Simulation summary

formula & symmetry & system & method & ΔE_f of the defect at midgap under optimal growth conditions for its formation [eV] \\
\hline
tetragonal ordered MgSn0.5Si0.5P2 & No. 82 & aluminum atom occupying a silicon lattice site (Al_Si) & the study of a defect (r2SCAN+rVV10, against HSE06's band edges) & 0.56 \\